First-principles data

compound	case	functional	remark	reverse E_a relative to isolated adsorbed products [eV]
dissociation of Si3H8* into SiH3SiH2* and SiH3* on the Si-terminated CoSi2(111) slab precovered by CO at 3.6 per nm²	1.12 nm² surface supercell	RPBE//rev-vdW-DF2	an adsorbed state may be short-lived	1.76